Computed values

Q: What does PBEsol + defect scattering theory give for a Ni self-interstitial in cubic AlNi (Pm-3m) (remark: not checked against measurements; a host atom left its site as it relaxed)?
A: The residual resistivity per atomic percent in the dilute limit is 9.63 μΩ cm per at.%.

Q: What does ωB97M-V//ωB97X-D3(BJ) give for gaseous AuCl(PF3) (name: chloro(trifluorophosphine)gold)?
A: The energy of the relaxed cation relative to the cation at the neutral geometry is -0.15 eV and the energy of the relaxed anion relative to the anion at the neutral geometry is -0.83 eV.